Formula & Case & Functional & Remark & ΔE$_{rxn}$ (electronic) [eV] & Reaction free energy ΔG(T = 200 °C, p$_{i}$ = 1 bar for each gas) [eV] & Reaction free energy ΔG(T = 300 °C, p$_{i}$ = 1 bar for each gas) [eV] & Reaction free energy ΔG(T = 400 °C, p$_{i}$ = 1 bar for each gas) [eV] \\
\hline
the reaction MoI4(g) + 4/3 SiH3CH3(g) → Mo(s) + 4/3 SiI3CH3(g) + 2 H2(g) & - & optB88-vdW//rev-vdW-DF2 & this method missed its lab check, putting depositions too far uphill & -1.73 & -2.10 & -2.17 & -2.24 \\
reaction Ru(C6H6)(tmm)(g) + 4 O2(g) → Ru(s) + C6H6(g) + 4 CO2(g) + 3 H2(g) & tmm: trimethylenemethane & optB88-vdW//rev-vdW-DF2 & this method missed its lab check, putting depositions too far uphill & -17.52 & -19.59 & -19.93 & -20.29 \\
the reaction Rh(CH2CHCH2)(CO)2(g) + 21/2 H2O2(g) → Rh(s) + 5 CO2(g) + 13 H2O(g) & - & rev-vdW-DF2 & this method missed its lab check, putting depositions too far uphill & -33.88 & -37.91 & -38.72 & -39.50 \\